ωB97M-V/C-PCM//B3LYP-D4 predicts that F⁻ attack on a TiF₃-OTi(OH)₃ cluster representing TiO₂ with Ti–O bond rupture in aqueous medium (3 further explicit waters, etchant at 1 mol/L, a path on which the metal first binds the new group) (remark: this method missed its lab check; includes the metal's uptake of water; the metal may hold too few waters; forms with a further bridge, which can be much lower, were left out) has a reactant-complex free energy at 25 °C, referenced to the free reactants of -64.5 kJ mol⁻¹ and a relative Gibbs energy of TS1 (Ti-F bond forming and H transfer, 25 °C, separated reactants taken as zero) of -37.3 kJ mol⁻¹.